Calculated properties

compound  symmetry  functional  elastic stiffness constant C$_{44}$ [GPa]  polycrystalline Poisson's ratio ν (Hill average)  polycrystalline longitudinal sound velocity [km/s]  aggregate shear-wave velocity V$_{S}$ [km/s]  θ$_{D}$^el [K]
Ti$_{2}$VPtN  #123  PET-OMAD-S (machine-learned potential)  63.97  0.317  5.963  3.089  440.8
Hf$_{2}$ZrCr$_{3}$N$_{6}$  #189  PET-OMat-S (machine-learned potential)  156.1  0.280  7.217  3.987  615.8
YGaGe  #194  PET-OMAD-S (machine-learned potential)  45.51  0.347  4.151  2.010  246.8
FePdNi$_{6}$  #187  PET-OMat-S (machine-learned potential)  56.52  0.323  5.477  2.804  413.7
CdPt$_{5}$Pd$_{2}$  #139  MACE-MPA-0 (machine-learned potential)  82.19  0.356  3.962  1.874  249.5
LaRhGa  #189  MACE-MPA-0 (machine-learned potential)  43.38  0.336  3.892  1.935  234.1
Ga$_{8}$Bi$_{4}$As$_{3}$Sb  #156  PET-OMAD-S (machine-learned potential)  17.36  0.304  3.377  1.793  197.1
LiCaLuF$_{6}$  #143  PET-MAD-S 1.6 (machine-learned potential)  62.67  0.274  5.158  2.880  428.1
UPO  P4/nmm  DFT-PBEsol  111.8  0.274  5.059  2.824  387.0
IrRh$_{2}$CoAl$_{4}$  #166  MACE-MPA-0 (machine-learned potential)  93.48  0.286  6.255  3.424  481.1
Zn$_{7}$S$_{5}$SeTe  #160  Stillinger-Weber (force field)  27.07  0.345  5.688  2.765  331.4
Ti$_{5}$In$_{2}$N$_{3}$  #166  PET-OMat-S (machine-learned potential)  96.18  0.243  6.507  3.793  525.4